Simulation summary

crystal & space group & theory & calculated band gap [eV] \\
\hline
ordered Ba0.5Sr0.25Ca0.25 & F-43m & HISS+SOC & 0.00 \\
ordered Ta0.5Nb0.5Pt4 & P4/m & HSEsol+SOC & 0.00 \\